Calculations on Sr on Mg's site in SrMg3TiN4 in I41/a (site 16f at 0.02 0.41 0.06) with r2SCAN with HSE06 band edges yield a number of singly occupied orbitals in the +1 charge state of 1, a number of singly occupied orbitals in the 0 charge state of 0.00 and a number of singly occupied orbitals in the -1 charge state of 1.